Relaxed structures from a DFT study of Sc on Ga's site next to a vacancy of Ga in GaN (P63mc)

They can include metastable forms and reference structures, such as a clean host or a free molecule. Learned potentials proposed many of the starting structures, and made any amorphous part.

A periodic cell (Ga148N150Sc, net moment 3 μB), relaxed in r2SCAN:
299
Lattice="15.919 0 0 -7.9595 13.7863 0 0 0 15.5531" pbc="T T T"
Ga 6.384 1.841 0.001
Ga 9.547 1.841 0.002
Ga 12.716 1.863 0.021
Ga -1.624 4.599 0.021
Ga 1.619 4.596 0.021
Ga 4.788 4.608 0
Ga 7.96 4.598 0
Ga 11.133 4.601 0.003
Ga -3.189 7.354 0.002
Ga -0.001 7.35 0
Ga 3.188 7.357 0.002
Ga 6.368 7.352 0
Ga 9.549 7.35 0
Ga -4.771 10.093 0.001
Ga -1.591 10.108 -0.001
Ga 1.591 10.11 -0.001
Ga 4.774 10.103 0.002
Ga 7.954 10.093 0
Ga 6.38 12.843 0.021
Ga 0.002 12.866 -0.001
Ga 3.185 12.868 0
N 3.301 1.911 1.919
N -6.373 12.728 1.919
N 6.396 1.843 1.952
N 9.544 1.842 1.953
N 12.687 1.849 1.959
N -0.125 1.91 2.023
N -1.626 4.631 1.959
N 1.597 4.604 1.962
N 4.793 4.622 1.952
N 7.96 4.599 1.953
N 11.134 4.6 1.955
N 9.548 7.349 1.953
N -3.191 7.356 1.953
N -0.002 7.357 1.954
N 3.184 7.357 1.955
N 6.368 7.352 1.952
N -4.766 10.082 1.952
N -1.592 10.11 1.953
N 1.59 10.11 1.952
N 4.771 10.106 1.955
N 7.945 10.081 1.952
N -3.187 12.868 1.951
N -0.001 12.867 1.953
N 3.179 12.866 1.954
N 6.362 12.858 1.962
Sc 1.579 0.926 2.471
Ga 4.812 0.927 2.592
Ga 7.967 0.917 2.596
Ga 11.121 0.916 2.598
Ga 14.274 0.926 2.571
Ga -0.033 3.718 2.571
Ga 3.209 3.709 2.599
Ga 6.371 3.681 2.592
Ga 9.547 3.678 2.594
Ga 12.723 3.683 2.601
Ga 1.591 6.443 2.595
Ga 4.779 6.446 2.597
Ga 7.958 6.434 2.593
Ga 11.139 6.435 2.594
Ga -1.601 6.453 2.598
Ga -3.179 9.184 2.596
Ga 0 9.194 2.593
Ga 3.179 9.193 2.595
Ga 6.358 9.181 2.597
Ga 9.549 9.185 2.592
Ga -4.765 11.912 2.592
Ga -1.592 11.948 2.591
Ga 1.589 11.946 2.592
Ga 4.767 11.943 2.595
Ga 7.943 11.909 2.599
N 4.779 0.92 4.545
N 7.958 0.918 4.549
N 11.135 0.918 4.55
N 14.311 0.916 4.543
N -0.006 3.691 4.543
N 3.186 3.682 4.55
N 6.366 3.677 4.546
N 9.548 3.677 4.547
N -1.596 6.441 4.55
N 1.59 6.439 4.547
N 4.774 6.437 4.549
N 7.957 6.434 4.547
N 11.141 6.435 4.547
N -3.184 9.191 4.549
N -0.002 9.193 4.546
N 3.181 9.192 4.547
N 6.363 9.189 4.549
N 9.549 9.191 4.546
N -4.776 11.944 4.545
N -1.593 11.948 4.544
N 1.589 11.948 4.546
N 4.77 11.946 4.547
N 7.955 11.943 4.55
N 1.59 0.919 4.576
N 12.73 3.679 4.552
Ga -0.007 1.842 5.17
Ga 3.181 1.838 5.187
Ga 6.367 1.84 5.187
Ga 9.547 1.839 5.189
Ga 12.727 1.839 5.186
Ga -1.597 4.601 5.186
Ga 1.589 4.599 5.182
Ga 4.777 4.599 5.188
Ga 7.957 4.597 5.185
Ga 11.138 4.598 5.187
Ga -3.188 7.355 5.189
Ga -0.002 7.356 5.186
Ga 3.182 7.355 5.187
Ga 6.366 7.353 5.188
Ga 9.549 7.353 5.185
Ga -4.778 10.108 5.187
Ga -1.593 10.111 5.185
Ga 1.589 10.111 5.186
Ga 4.772 10.109 5.187
Ga 7.957 10.106 5.188
Ga -6.37 12.868 5.187
Ga -3.186 12.868 5.183
Ga -0.002 12.867 5.185
Ga 3.179 12.866 5.186
Ga 6.363 12.867 5.182
N -0.007 1.842 7.134
N 3.187 1.841 7.142
N 6.367 1.839 7.139
N 9.549 1.839 7.141
N 12.731 1.839 7.139
N -1.595 4.598 7.139
N 1.59 4.596 7.137
N 4.776 4.598 7.14
N 7.958 4.596 7.138
N 11.14 4.597 7.139
N -3.187 7.353 7.141
N -0.002 7.354 7.139
N 3.182 7.354 7.139
N 6.366 7.353 7.14
N 9.549 7.353 7.138
N -4.777 10.109 7.139
N -1.593 10.11 7.138
N 1.59 10.11 7.139
N 4.773 10.11 7.139
N 7.957 10.108 7.14
N -6.369 12.863 7.142
N -3.185 12.868 7.137
N -0.001 12.867 7.138
N 3.181 12.867 7.139
N 6.366 12.867 7.137
Ga 1.588 0.921 7.764
Ga 4.775 0.92 7.777
Ga 7.958 0.919 7.777
Ga 11.14 0.919 7.777
Ga 14.325 0.921 7.773
Ga -0.003 3.676 7.773
Ga 3.183 3.678 7.775
Ga 6.367 3.677 7.777
Ga 9.549 3.677 7.778
Ga 12.732 3.678 7.774
Ga -1.593 6.435 7.777
Ga 1.59 6.435 7.775
Ga 4.774 6.435 7.777
Ga 7.958 6.434 7.777
Ga 11.141 6.434 7.778
Ga -3.185 9.191 7.777
Ga -0.001 9.192 7.778
Ga 3.182 9.192 7.778
Ga 6.365 9.191 7.777
Ga 9.55 9.19 7.777
Ga -4.777 11.948 7.777
Ga -1.594 11.948 7.776
Ga 1.59 11.948 7.778
Ga 4.773 11.948 7.775
Ga 7.958 11.947 7.775
N 1.591 0.919 9.724
N 4.776 0.919 9.73
N 7.96 0.918 9.73
N 11.142 0.918 9.729
N 14.327 0.92 9.729
N -0.001 3.675 9.729
N 3.184 3.677 9.728
N 6.368 3.677 9.729
N 9.55 3.677 9.73
N 12.733 3.677 9.726
N -1.592 6.434 9.729
N 1.591 6.435 9.728
N 4.774 6.435 9.73
N 7.959 6.434 9.73
N 11.142 6.434 9.73
N -3.184 9.19 9.73
N -0.001 9.19 9.731
N 3.182 9.191 9.731
N 6.365 9.191 9.73
N 9.55 9.189 9.729
N -4.776 11.947 9.73
N -1.592 11.947 9.728
N 1.591 11.948 9.731
N 4.773 11.948 9.728
N 7.958 11.947 9.728
Ga 0.002 1.836 10.361
Ga 3.182 1.838 10.364
Ga 6.368 1.839 10.366
Ga 9.551 1.838 10.368
Ga 12.733 1.84 10.363
Ga -1.595 4.596 10.363
Ga 1.592 4.597 10.361
Ga 4.776 4.596 10.366
Ga 7.959 4.596 10.368
Ga 11.142 4.596 10.368
Ga -3.185 7.352 10.368
Ga -0.001 7.352 10.369
Ga 3.182 7.353 10.368
Ga 6.367 7.353 10.367
Ga 9.55 7.352 10.368
Ga -4.777 10.108 10.366
Ga -1.592 10.11 10.368
Ga 1.591 10.11 10.369
Ga 4.774 10.11 10.368
Ga 7.958 10.108 10.366
Ga -6.369 12.868 10.364
Ga -3.183 12.866 10.365
Ga -0.001 12.867 10.368
Ga 3.183 12.867 10.369
Ga 6.366 12.866 10.361
N 0.005 1.835 12.329
N 3.183 1.84 12.32
N 6.371 1.84 12.317
N 9.553 1.839 12.32
N 12.735 1.842 12.314
N -1.596 4.593 12.314
N 1.593 4.595 12.311
N 4.779 4.598 12.318
N 7.96 4.596 12.321
N 11.142 4.596 12.321
N -3.184 7.35 12.32
N 0 7.35 12.323
N 3.182 7.352 12.321
N 6.367 7.352 12.32
N 9.551 7.351 12.321
N -4.776 10.105 12.317
N -1.591 10.109 12.321
N 1.591 10.11 12.322
N 4.775 10.111 12.321
N 7.959 10.105 12.318
N -6.37 12.866 12.32
N -3.182 12.866 12.317
N 0.001 12.866 12.321
N 3.185 12.868 12.323
N 6.368 12.866 12.311
Ga 14.333 0.923 12.946
Ga -0.001 3.668 12.946
Ga 3.185 3.682 12.949
Ga 7.954 11.944 12.949
Ga 1.588 0.921 12.97
Ga 4.78 0.918 12.95
Ga 7.962 0.919 12.957
Ga 11.147 0.921 12.96
Ga 6.368 3.677 12.958
Ga 9.551 3.676 12.96
Ga 12.734 3.677 12.959
Ga -1.592 6.429 12.96
Ga 1.591 6.43 12.962
Ga 4.775 6.435 12.958
Ga 7.959 6.433 12.959
Ga 11.143 6.433 12.96
Ga -3.183 9.188 12.957
Ga 0 9.189 12.961
Ga 3.183 9.191 12.959
Ga 6.366 9.189 12.958
Ga 9.551 9.189 12.958
Ga -4.773 11.944 12.95
Ga -1.591 11.947 12.96
Ga 1.593 11.948 12.961
Ga 4.778 11.95 12.962
N 1.778 0.811 14.896
N 14.152 0.821 14.857
N 4.805 0.914 14.9
N 7.965 0.916 14.909
N 11.133 0.92 14.913
N 3.197 3.697 14.9
N 6.371 3.678 14.913
N 9.548 3.677 14.913
N 12.723 3.683 14.914
N -0.003 3.876 14.857
N -1.598 6.441 14.913
N 1.597 6.44 14.916
N 4.777 6.44 14.91
N 7.958 6.434 14.913
N 11.14 6.435 14.913
N -3.179 9.187 14.909
N 0 9.189 14.914
N 3.181 9.192 14.912
N 6.363 9.185 14.91
N 9.551 9.187 14.913
N -4.757 11.924 14.9
N -1.589 11.946 14.913
N 1.593 11.948 14.914
N 4.772 11.939 14.916
N 7.948 11.926 14.9
Ga 3.244 1.88 15.547
Ga -6.375 12.793 15.547
Ga -3.182 12.866 15.549

A periodic cell (Ga148N150Sc, charge -1, net moment 2 μB), relaxed in r2SCAN:
299
Lattice="15.919 0 0 -7.9595 13.7863 0 0 0 15.5531" pbc="T T T"
Ga 6.382 1.837 0
Ga 9.551 1.839 0.004
Ga 12.721 1.863 0.032
Ga -1.621 4.594 0.032
Ga 1.624 4.583 0.023
Ga 7.959 4.596 0.001
Ga 11.136 4.599 0.005
Ga 0.001 7.346 0.001
Ga -3.186 7.352 0.004
Ga 3.189 7.353 0.002
Ga 6.368 7.352 0
Ga 9.55 7.351 0.001
Ga -4.768 10.097 0
Ga -1.591 10.108 -0.001
Ga 1.592 10.109 0
Ga 4.777 10.105 0.002
Ga 6.394 12.845 0.023
Ga 0.002 12.866 -0.001
Ga 3.19 12.868 0.001
N 3.301 1.917 1.905
N -6.378 12.726 1.905
N -3.188 12.869 1.946
N 6.396 1.843 1.952
N 9.543 1.841 1.955
N 12.681 1.848 1.966
N -0.146 1.922 2.023
N -1.628 4.636 1.966
N 1.592 4.603 1.963
N 4.793 4.624 1.951
N 7.96 4.599 1.954
N 11.134 4.6 1.957
N 9.548 7.349 1.954
N -3.191 7.358 1.955
N -0.003 7.358 1.956
N 3.183 7.358 1.955
N 6.367 7.352 1.953
N -4.766 10.082 1.952
N -1.592 10.11 1.953
N 1.59 10.111 1.953
N 4.77 10.108 1.955
N 7.943 10.08 1.951
N -0.001 12.867 1.953
N 3.177 12.866 1.956
N 6.36 12.863 1.964
Sc 1.529 0.955 2.402
Ga 4.794 0.932 2.579
Ga 7.963 0.918 2.595
Ga 11.123 0.917 2.601
Ga 14.298 0.947 2.58
Ga -0.039 3.686 2.58
Ga 3.204 3.701 2.588
Ga 6.368 3.679 2.588
Ga 9.547 3.677 2.594
Ga 12.727 3.681 2.604
Ga 1.589 6.435 2.594
Ga 4.778 6.444 2.594
Ga 7.957 6.434 2.592
Ga 11.14 6.436 2.594
Ga -1.601 6.452 2.601
Ga -3.182 9.187 2.595
Ga -0.001 9.194 2.592
Ga 3.18 9.193 2.594
Ga 6.359 9.183 2.594
Ga 9.549 9.188 2.588
Ga -4.778 11.925 2.579
Ga 1.588 11.947 2.592
Ga 4.772 11.949 2.594
Ga 7.948 11.917 2.588
Ga -1.599 11.951 2.586
N 4.777 0.921 4.538
N 7.956 0.919 4.549
N 3.184 3.685 4.545
N 6.365 3.679 4.544
N 9.547 3.677 4.548
N 1.59 6.443 4.548
N 4.774 6.438 4.549
N 7.956 6.435 4.547
N 11.14 6.436 4.548
N -3.186 9.193 4.549
N -0.003 9.195 4.547
N 3.18 9.193 4.547
N 6.362 9.189 4.549
N 9.548 9.191 4.544
N -4.777 11.945 4.538
N -1.595 11.949 4.542
N 1.587 11.948 4.547
N 4.766 11.944 4.548
N 7.951 11.943 4.546
N 1.588 0.921 4.554
N 11.129 0.918 4.554
N 14.295 0.91 4.561
N -0.009 3.708 4.561
N 12.728 3.68 4.556
N -1.599 6.446 4.554
Ga -0.008 1.842 5.141
Ga 3.169 1.834 5.168
Ga 6.361 1.839 5.182
Ga 9.544 1.839 5.189
Ga 12.726 1.837 5.191
Ga -1.596 4.603 5.191
Ga 1.586 4.599 5.182
Ga 4.772 4.597 5.184
Ga 7.955 4.596 5.184
Ga 11.138 4.598 5.187
Ga -3.189 7.358 5.189
Ga -0.003 7.356 5.186
Ga 3.181 7.355 5.185
Ga 6.365 7.354 5.187
Ga 9.548 7.355 5.184
Ga -4.78 10.114 5.182
Ga -1.595 10.113 5.184
Ga 1.588 10.111 5.185
Ga 4.772 10.11 5.185
Ga 7.956 10.112 5.184
Ga -6.372 12.881 5.168
Ga -3.191 12.871 5.174
Ga -0.005 12.867 5.184
Ga 3.179 12.867 5.186
Ga 6.361 12.869 5.182
N -0.008 1.842 7.123
N 3.185 1.841 7.131
N 6.366 1.839 7.136
N 9.547 1.84 7.142
N 12.726 1.841 7.145
N -1.599 4.601 7.145
N 1.592 4.599 7.14
N 4.776 4.598 7.137
N 7.957 4.597 7.138
N 11.137 4.598 7.14
N -3.188 7.355 7.142
N -0.002 7.356 7.14
N 3.182 7.355 7.139
N 6.366 7.353 7.14
N 9.549 7.353 7.138
N -4.778 10.11 7.136
N -1.593 10.111 7.138
N 1.59 10.111 7.14
N 4.772 10.109 7.139
N 7.957 10.107 7.137
N -6.37 12.863 7.131
N -3.186 12.868 7.131
N -0.002 12.867 7.138
N 3.18 12.867 7.14
N 6.364 12.864 7.14
Ga 1.585 0.922 7.753
Ga 4.77 0.921 7.771
Ga 7.955 0.919 7.776
Ga 11.139 0.919 7.778
Ga 14.329 0.923 7.766
Ga -0.003 3.672 7.766
Ga 3.183 3.675 7.77
Ga 6.365 3.677 7.774
Ga 9.548 3.677 7.778
Ga 12.73 3.678 7.776
Ga -1.594 6.436 7.778
Ga 1.59 6.434 7.775
Ga 4.773 6.434 7.776
Ga 7.958 6.434 7.777
Ga 11.14 6.435 7.778
Ga -3.187 9.194 7.776
Ga -0.002 9.192 7.778
Ga 3.182 9.191 7.778
Ga 6.366 9.192 7.776
Ga 9.549 9.192 7.774
Ga 1.589 11.949 7.778
Ga 4.774 11.949 7.775
Ga 7.96 11.949 7.77
Ga -4.781 11.951 7.771
Ga -1.597 11.95 7.774
N 1.593 0.918 9.713
N 4.776 0.919 9.724
N 7.96 0.918 9.729
N 11.141 0.917 9.731
N 14.328 0.92 9.724
N 0 3.674 9.724
N 3.186 3.676 9.722
N 6.368 3.677 9.726
N 9.55 3.676 9.731
N 12.731 3.678 9.727
N -1.592 6.436 9.731
N 1.591 6.437 9.728
N 4.775 6.435 9.729
N 7.959 6.433 9.73
N 11.142 6.433 9.731
N -3.184 9.19 9.729
N -0.001 9.191 9.732
N 3.183 9.191 9.732
N 6.366 9.19 9.729
N 9.551 9.189 9.726
N -4.776 11.947 9.724
N -1.592 11.947 9.727
N 1.591 11.948 9.732
N 4.772 11.946 9.728
N 7.96 11.945 9.722
Ga 0.008 1.833 10.364
Ga 3.179 1.835 10.367
Ga 6.365 1.837 10.365
Ga 9.551 1.837 10.37
Ga 12.736 1.838 10.361
Ga -1.592 4.593 10.361
Ga 1.593 4.594 10.357
Ga 4.775 4.594 10.365
Ga 7.958 4.595 10.369
Ga 11.143 4.595 10.371
Ga -3.184 7.353 10.37
Ga 0 7.352 10.372
Ga 3.183 7.352 10.37
Ga 6.366 7.353 10.368
Ga 9.551 7.353 10.369
Ga -4.777 10.111 10.365
Ga -1.593 10.111 10.369
Ga 1.591 10.11 10.371
Ga 4.775 10.111 10.37
Ga 7.96 10.111 10.365
Ga -6.368 12.872 10.367
Ga -3.186 12.868 10.365
Ga -0.002 12.867 10.369
Ga 3.184 12.867 10.372
Ga 6.369 12.866 10.357
N 0.014 1.83 12.322
N 3.186 1.841 12.311
N 6.374 1.839 12.315
N 9.555 1.838 12.321
N 12.737 1.841 12.31
N -1.594 4.592 12.31
N 1.596 4.595 12.305
N 4.781 4.598 12.315
N 7.961 4.595 12.321
N 11.144 4.594 12.324
N -3.182 7.349 12.321
N 0.001 7.349 12.324
N 3.183 7.352 12.322
N 6.368 7.352 12.32
N 9.552 7.35 12.321
N -4.774 10.103 12.315
N -1.59 10.108 12.321
N 1.592 10.109 12.324
N 4.776 10.11 12.322
N 7.96 10.103 12.315
N -6.369 12.863 12.311
N -3.181 12.865 12.313
N 0.002 12.866 12.321
N 3.187 12.867 12.325
N 6.369 12.863 12.305
Ga 14.345 0.923 12.937
Ga 0.005 3.658 12.937
Ga 3.185 3.675 12.949
Ga 7.961 11.947 12.949
Ga 1.602 0.913 13.034
Ga 4.775 0.92 12.956
Ga 7.961 0.919 12.959
Ga 11.151 0.921 12.963
Ga 6.368 3.674 12.959
Ga 9.552 3.675 12.962
Ga 12.739 3.674 12.96
Ga -1.59 6.425 12.963
Ga 1.593 6.424 12.964
Ga 4.776 6.432 12.96
Ga 7.96 6.433 12.961
Ga 11.144 6.433 12.962
Ga -3.183 9.188 12.959
Ga 0 9.188 12.963
Ga 3.185 9.19 12.961
Ga 6.369 9.19 12.96
Ga 9.553 9.191 12.959
Ga -4.777 11.947 12.956
Ga -1.594 11.948 12.961
Ga 1.594 11.949 12.963
Ga 4.784 11.951 12.964
N 14.131 0.81 14.841
N -0.004 3.9 14.841
N 1.721 0.844 14.913
N 4.823 0.916 14.898
N 7.973 0.916 14.91
N 11.137 0.921 14.915
N 3.199 3.69 14.895
N 6.375 3.678 14.912
N 9.55 3.677 14.915
N 12.726 3.681 14.915
N -1.597 6.437 14.915
N 1.599 6.437 14.917
N 4.779 6.437 14.911
N 7.96 6.433 14.913
N 11.142 6.433 14.915
N -3.175 9.18 14.91
N 0.003 9.187 14.915
N 3.184 9.19 14.914
N 6.366 9.185 14.911
N 9.553 9.183 14.912
N -4.75 11.908 14.898
N -1.585 11.943 14.913
N 1.596 11.947 14.915
N 4.776 11.939 14.917
N 7.954 11.927 14.895
Ga 3.2 1.84 15.518
Ga -6.361 12.851 15.518
Ga -3.188 12.869 15.54
Ga 4.782 4.596 15.551
Ga 7.962 10.103 15.551

A periodic cell (Ga148N150Sc, charge -2, net moment 1 μB), relaxed in r2SCAN:
299
Lattice="15.919 0 0 -7.9595 13.7863 0 0 0 15.5531" pbc="T T T"
Ga 6.382 1.838 0.005
Ga 9.544 1.838 0.002
Ga 4.777 4.597 0.002
Ga 7.96 4.597 -0.001
Ga -3.19 7.361 0.003
Ga 3.191 7.363 0.003
Ga 6.371 7.354 0
Ga -1.593 10.11 -0.001
Ga 1.593 10.11 -0.001
Ga 4.774 10.1 0
Ga -3.189 12.861 -0.001
Ga -0.001 12.866 -0.001
N 12.728 1.838 1.946
N -1.595 4.603 1.949
N 6.365 12.859 1.949
N -0.009 1.846 1.964
N 6.381 1.84 1.96
N 9.552 1.839 1.958
N 3.224 1.856 1.981
N 1.599 4.604 1.957
N 4.784 4.603 1.957
N 7.962 4.596 1.955
N 11.143 4.595 1.95
N 9.552 7.349 1.952
N -3.185 7.352 1.958
N 0.001 7.355 1.954
N 3.188 7.356 1.958
N 6.37 7.351 1.956
N -4.771 10.099 1.956
N -1.59 10.108 1.956
N 1.593 10.109 1.955
N 4.775 10.106 1.956
N 7.958 10.101 1.95
N -6.361 12.832 1.967
N -3.179 12.865 1.959
N 0.003 12.867 1.956
N 3.183 12.866 1.952
Ga 1.594 0.918 2.518
Ga 4.783 0.92 2.599
Ga 7.964 0.918 2.596
Ga 11.147 0.919 2.588
Ga 14.339 0.924 2.571
Ga 0 3.664 2.575
Ga 3.189 3.678 2.595
Ga 6.37 3.677 2.593
Ga 9.554 3.677 2.591
Ga 12.74 3.673 2.581
Ga -1.591 6.432 2.59
Ga 1.593 6.433 2.593
Ga 4.779 6.435 2.594
Ga 7.961 6.434 2.592
Ga 11.143 6.432 2.59
Ga -3.184 9.189 2.593
Ga 0.001 9.19 2.592
Ga 3.186 9.192 2.595
Ga 6.371 9.191 2.589
Ga 9.552 9.191 2.587
Ga -4.777 11.943 2.591
Ga -1.592 11.948 2.591
Ga 1.594 11.948 2.591
Ga 4.78 11.949 2.588
Ga 7.965 11.946 2.583
N 1.597 0.917 4.516
N 7.962 0.918 4.549
N 11.142 0.918 4.544
N 14.322 0.916 4.536
N 0 3.683 4.54
N 6.37 3.677 4.548
N 9.551 3.677 4.546
N 12.735 3.676 4.54
N -1.592 6.435 4.545
N 1.593 6.438 4.547
N 4.777 6.435 4.548
N 7.96 6.433 4.547
N 11.142 6.433 4.545
N -3.182 9.189 4.547
N 0.001 9.191 4.546
N 3.184 9.191 4.548
N 6.367 9.189 4.545
N 9.551 9.188 4.542
N -4.769 11.942 4.548
N -1.587 11.945 4.545
N 1.592 11.947 4.545
N 4.773 11.946 4.543
N 7.956 11.944 4.543
N 4.785 0.916 4.554
N 3.185 3.683 4.552
Ga 0.007 1.833 5.157
Ga 3.176 1.832 5.17
Ga 6.368 1.838 5.187
Ga 9.554 1.838 5.185
Ga 12.741 1.836 5.18
Ga -1.588 4.592 5.181
Ga 1.588 4.595 5.182
Ga 4.775 4.595 5.186
Ga 7.96 4.595 5.187
Ga 11.146 4.594 5.183
Ga -3.184 7.352 5.184
Ga 0 7.352 5.184
Ga 3.184 7.352 5.186
Ga 6.368 7.354 5.187
Ga 9.552 7.354 5.186
Ga -4.777 10.11 5.184
Ga -1.592 10.11 5.185
Ga 1.592 10.11 5.185
Ga 4.778 10.111 5.184
Ga 7.96 10.112 5.181
Ga -6.367 12.875 5.166
Ga -3.182 12.864 5.183
Ga 0 12.866 5.186
Ga 3.186 12.867 5.182
Ga 6.369 12.87 5.177
N -0.002 1.838 7.116
N 3.179 1.836 7.128
N 6.368 1.84 7.138
N 9.55 1.839 7.137
N 12.734 1.839 7.132
N -1.593 4.596 7.133
N 1.589 4.598 7.132
N 4.777 4.597 7.137
N 7.958 4.596 7.14
N 11.141 4.596 7.135
N -3.186 7.353 7.136
N -0.001 7.355 7.135
N 3.184 7.353 7.138
N 6.367 7.353 7.139
N 9.55 7.353 7.139
N -4.778 10.107 7.133
N -1.592 10.11 7.137
N 1.591 10.11 7.138
N 4.776 10.109 7.136
N 7.959 10.106 7.131
N -6.369 12.869 7.121
N -3.18 12.865 7.13
N 0 12.867 7.138
N 3.182 12.867 7.134
N 6.364 12.868 7.127
Ga 1.58 0.918 7.782
Ga 4.77 0.916 7.769
Ga 7.957 0.919 7.779
Ga 11.146 0.919 7.776
Ga 14.334 0.922 7.78
Ga -0.001 3.666 7.781
Ga 3.179 3.673 7.767
Ga 6.365 3.676 7.782
Ga 9.551 3.677 7.779
Ga 12.736 3.675 7.775
Ga -1.593 6.432 7.775
Ga 1.59 6.432 7.776
Ga 4.775 6.432 7.78
Ga 7.959 6.435 7.78
Ga 11.142 6.434 7.779
Ga -3.188 9.193 7.779
Ga -0.002 9.191 7.779
Ga 3.185 9.192 7.778
Ga 6.37 9.194 7.78
Ga 9.55 9.195 7.782
Ga -1.596 11.949 7.78
Ga 1.592 11.949 7.779
Ga -4.78 11.951 7.772
Ga 4.779 11.951 7.775
Ga 7.96 11.951 7.77
N 1.575 0.919 9.726
N 4.773 0.914 9.714
N 7.954 0.919 9.73
N 11.136 0.918 9.723
N 14.326 0.918 9.721
N -0.001 3.678 9.721
N 3.18 3.677 9.712
N 6.362 3.675 9.734
N 9.547 3.677 9.73
N 12.73 3.678 9.722
N -1.595 6.439 9.722
N 1.59 6.44 9.725
N 4.773 6.431 9.731
N 7.957 6.433 9.732
N 11.14 6.435 9.729
N -3.186 9.193 9.727
N -0.001 9.192 9.729
N 3.182 9.191 9.728
N 6.367 9.19 9.729
N 9.549 9.195 9.731
N -4.768 11.948 9.706
N -1.591 11.947 9.73
N 1.589 11.948 9.73
N 4.768 11.945 9.722
N 7.951 11.946 9.703
Ga 3.155 1.822 10.347
Ga 6.353 1.832 10.372
Ga 9.548 1.837 10.369
Ga 12.74 1.835 10.369
Ga -1.59 4.594 10.368
Ga 1.587 4.592 10.359
Ga 4.762 4.588 10.374
Ga 7.954 4.594 10.373
Ga 11.144 4.595 10.372
Ga -3.186 7.356 10.37
Ga -0.004 7.352 10.369
Ga 3.181 7.353 10.369
Ga 6.365 7.355 10.372
Ga 9.549 7.36 10.373
Ga -4.78 10.126 10.38
Ga -1.597 10.11 10.37
Ga 1.591 10.11 10.369
Ga 4.777 10.112 10.369
Ga 7.96 10.128 10.382
Ga -6.37 12.868 10.413
Ga -3.195 12.865 10.368
Ga -0.004 12.866 10.372
Ga 3.185 12.869 10.37
Ga 6.374 12.867 10.36
Ga 0.001 1.835 10.467
N 3.383 1.951 12.242
N 6.37 1.833 12.323
N 9.533 1.839 12.319
N 12.679 1.841 12.308
N -0.146 1.937 12.337
N -1.629 4.649 12.307
N 1.593 4.621 12.304
N 4.769 4.601 12.326
N 7.951 4.594 12.325
N 11.132 4.599 12.322
N 6.361 7.347 12.323
N -3.192 7.36 12.319
N -0.003 7.362 12.321
N 3.183 7.359 12.32
N 9.545 7.352 12.324
N -4.757 10.085 12.323
N -1.588 10.107 12.322
N 1.591 10.11 12.322
N 4.769 10.105 12.319
N 7.939 10.094 12.327
N -6.354 12.711 12.262
N -3.176 12.854 12.319
N -0.001 12.863 12.324
N 3.177 12.863 12.321
N 6.356 12.852 12.301
Ga 14.316 0.916 12.922
Ga -0.02 3.701 12.926
Ga 12.74 3.672 12.946
Ga 7.995 11.993 12.949
Ga 4.776 0.883 12.986
Ga 7.954 0.915 12.963
Ga 11.127 0.918 12.96
Ga 3.147 3.692 12.985
Ga 6.355 3.67 12.961
Ga 9.546 3.676 12.959
Ga 1.588 6.441 12.96
Ga 4.771 6.436 12.963
Ga 7.956 6.435 12.959
Ga 11.14 6.437 12.957
Ga -1.604 6.451 12.962
Ga -3.186 9.19 12.963
Ga 0 9.194 12.962
Ga 3.184 9.193 12.961
Ga 6.366 9.192 12.961
Ga 9.549 9.208 12.951
Ga -1.597 11.943 12.963
Ga 1.592 11.947 12.962
Ga 4.783 11.949 12.956
Ga -4.808 11.964 12.954
N 14.197 0.833 14.864
N 4.824 0.911 14.923
N 7.964 0.916 14.916
N 11.109 0.914 14.914
N 3.19 3.688 14.926
N 6.371 3.678 14.917
N 9.55 3.677 14.915
N 12.737 3.675 14.908
N 0.008 3.839 14.867
N 4.779 6.438 14.918
N 7.959 6.432 14.914
N 11.142 6.433 14.914
N -1.605 6.467 14.916
N 1.608 6.469 14.914
N -3.177 9.186 14.918
N 0.002 9.196 14.916
N 3.182 9.192 14.914
N 6.365 9.185 14.917
N 9.552 9.185 14.912
N -4.745 11.91 14.914
N -1.585 11.944 14.918
N 1.589 11.945 14.915
N 4.755 11.918 14.911
N 7.959 11.941 14.915
N 1.721 0.863 15.072
Sc 0.051 1.813 15.347
Ga 12.714 1.823 15.537
Ga -1.593 4.624 15.541
Ga 11.148 4.593 15.546
Ga 0 7.357 15.549
Ga 9.551 7.354 15.548
Ga -4.771 10.102 15.549
Ga 7.962 10.117 15.542
Ga 6.354 12.838 15.537
Ga -6.333 12.865 15.521
Ga 3.184 12.864 15.546
Ga 3.212 1.819 15.551
Ga 1.602 4.63 15.55
